First-principles data

Calculations on MoO2Cl2 adsorbed on a full inhibitor layer of bis(dimethylamino)dimethylsilane (bound by SiMe2(NMe2)2 → SiC6H17N2* + ½ H2; 1.9 per nm²), less one molecule per cell, on bare Ru(0001) surface (1.57 nm² supercell, gas pressure 10 Pa) with transition-state theory on rev-vdW-DF2//r²SCAN+rVV10 (remark: not checked against measurements; with estimated vibrations) yield a common logarithm of the fraction of sites occupied by the intact molecule at equilibrium at 400 °C, disregarding reactions of 0.0.
With ωB97M-V/SMD//B3LYP-D4 with no outer waters, we obtain for [Ru(C₂H₅O₇P₂)(OH)(H₂O)₃]⁻ dissolved in water (octahedral, doublet, ligand bound by 2 phosphoryl O, protonated at alcohol O and phosphoryl O; ligand, in any protonation state: 1-hydroxyethane-1,1-diphosphonate) a lowest Wiberg bond order from Ru to the ligand's phosphoryl O of 0.33, a highest Wiberg bond order from Ru to the ligand's phosphoryl O of 0.48, a WBO(Ru–OH) of 0.69, a lowest Ru–OH2 Wiberg bond index of 0.30 and a Ru–H₂O Wiberg bond order (highest value) of 0.34.
Calculations on the reaction Hf(NMe2)4 → Hf(NMe2)3* + NMe2* (Hf(NMe2)4 = tetrakis(dimethylamido)hafnium) at a full inhibitor layer of thiophene (bound by thiophene → C4H3S* + ½ H2; 4.7 per nm²), less one molecule per cell, on bare Cu(111) surface (1.48 nm² supercell, gas pressure 10 Pa) with transition-state theory on optB88-vdW//r²SCAN+rVV10 (remark: not checked against measurements; a surface atom is drawn up, over an unknown barrier; an unconfirmed saddle; the inhibitors move aside, over an unknown barrier; the product can fall back, so it assumes a further step that takes 1 s; with estimated vibrations) yield a lg(r_net / s⁻¹) per site, competing pathways excluded, T = 150 °C of -28.1, a lg(r_net / s⁻¹) per site, competing pathways excluded, T = 250 °C of -26.3 and a lg(r_net / s⁻¹) per site, competing pathways excluded, T = 350 °C of -25.0.
Calculations on the reaction Co(Me-amd)2* → Co(CH3NC(CH3)NCH2)(Me-amd)* + H* on Co(0001) (Me-amd: N,N'-dimethylacetamidinate) with rev-vdW-DF2 yield a length of the breaking C-H bond in the transition state of 1.49 Å, an imaginary frequency of the transition state (magnitude, rigid slab) of 934 1/cm, a q_Bader(ads) at the TS of -0.89 e and a ZPE(TS) − ZPE(reactant state) of -0.18 eV.